DFT results

At the r2SCAN+rVV10 level, the etch step (*Ge)2SiCl2 + HCl(g) → (*Ge)SiCl3 + *GeH (HCl breaking the Si-Ge back bond; once the site has reacted with 1 Cl2; Ge in place of two of the site's Si neighbours) on Si(100)(2×1)-Cl, one Cl atop each dimer atom (1.18 nm² cell) (remark: includes the strain of a crowded layer) shows a Si-Cl separation at the saddle point (bond formed in the reaction) of 2.26 Å, a Ge-H separation at the saddle point (bond formed in the reaction) of 1.75 Å, a Cl-H separation at the saddle point (bond broken in the reaction) of 1.50 Å, a Si-Ge separation at the saddle point (bond broken in the reaction) of 2.80 Å and a lower bound on the imaginary frequency of the first-order saddle point of 580 cm⁻¹.
According to r2SCAN+rVV10, the etch step (*O)3SiCl + Cl2(g) → (*O)2SiCl2 + *OCl (Cl2 breaking the Si-O back bond) on single-silanol-terminated (101) surface of α-cristobalite SiO2 with a hydroxyl density of 4.9 nm⁻² (1.63 nm² cell) has a Si-Cl distance at the transition state (a bond that the reaction forms) of 2.73 Å, a O-Cl distance at the transition state (a bond that the reaction forms) of 1.78 Å, a TS bond distance of the Cl–Cl bond cleaved in the reaction of 2.40 Å and a scissile Si–O bond length in the transition structure of 2.96 Å.